DFT results

## V_O near the Al2O3/Ge(001) interface, 3.4 Å into the amorphous Al2O3 from interface 2, the lower (001) face of Ge against Al2O3, at a site bonded to 3 Al
HISS results
remark: one site in one model; one charge is only metastable; a nearby site is lower; a lower state of another sort isn't counted; includes a wider rearrangement of the stack; not converged with the cell's size; a lower structure may be missing; the same calculation in HSE06 missed its lab check
ε(+2/+1) − E_VBM, Ge: 1.40 eV
ε(+2/0) − E_VBM, Ge: 1.22 eV

## β-Si3N4(0001) with 6.0 OH and 6.0 NH per nm², reaction Ru(cymene)(chd) → Ru(cymene)* + chd (Ru(cymene)(chd) = (1,3-cyclohexadiene)(p-cymene)ruthenium), 1.50 nm² cell, gas at 10 Pa
transition-state theory on ωB97M-V//r2SCAN+rVV10 results
remark: r2SCAN+rVV10 missed its lab check on sticking probabilities; a lower path may exist; from a constrained structure, not a true saddle; the slab has a lower form; with estimated vibrations
log10 of the rate constant from the adsorbed state in s⁻¹ at 250 °C: -19.6

## polar orthorhombic (Pca21) HfO2 with Sc on 3.12% of the cation sites and Nb on 3.12% of the cation sites, stress-free, one quasi-random Hf30ScNbO64 cell
r2SCAN+rVV10 results
cell volume normalised by the number of cation sites: 33.02 Å3
⟨δ_polar⟩ of the anions from fluorite sites: 0.287 Å

## one added water molecule (whole or as two hydroxyls) in amorphous In-Zn oxide (In:Zn = 1:5), at a site beside a void where it rests at charge 0 as two hydroxyls, with O bonded to Zn at 1.97 Å, Zn at 2.07 Å, Zn at 2.10 Å, and O bonded to Zn at 1.94 Å, Zn at 2.01 Å, In at 2.21 Å
HISS results
remark: a learned potential made the glass; not checked against measurements, and a related check on crystals missed; one site in one model
reaction energy for dissociation of the molecule into two hydroxyls: -1.07 eV